Simulation summary

We ran vdW-DF-cx on monoclinic zirconium oxide(010) in P2₁/c (slab thickness = 10.5 Å) and found that its ionization energy is 3.48 eV.